r²SCAN with spin–orbit coupling gives CsH₃PO₃F (P2₁/c) a hole-band spin splitting of 0.00 meV, a VB spin-splitting coefficient α of 0.00 eV Å, a conduction band spin-splitting energy of 0.00 meV and a coefficient α of the linear-in-k spin splitting in the conduction band of 0.00 eV Å.